Calculated properties

Calculations on Ba2CeS4 (space group Pbam) with AMSET without the carriers' screening of phonons (r2SCAN's bands fitted to HSE06's, with spin-orbit coupling) yield an AMSET-calculated electron mobility μ_e at 900 K of 0.0 cm²/(V s), a (S²σ)_max (n-type, T = 900 K, AMSET) of 0.5 μW/(cm K²), an AMSET thermopower at n = 10¹⁹ cm⁻³ and T = 900 K of -609 uV/K, a zT_max (n-type, 900 K, assumed κ_lat) of 0.04, an AMSET-calculated n-type mobility at 900 K along the axis with the second-highest mobility of 0.0 cm²/(V s) and an electron POP scattering rate at 900 K (undoped crystal) of 1617.8 per ps.
Calculations on HfPo2Te3 (space group Cmcm) with vdW-DF3-opt2 yield a net magnetic moment μ of 0.00 μ_B/atom.